DFT results

At the DFT (PBEsol) level, the titanium vanadium nitride Ti4VN5 [No. 166] ((11-20) biaxial strain, ε = +2.25%) shows a mean atomic volume of 9 A^3/atom.
According to MS2, YInSi2O7 [No. 5] (remark: doubtful: it includes the strain energy of another functional's geometry) has a ΔEf of -2.7 eV/atom.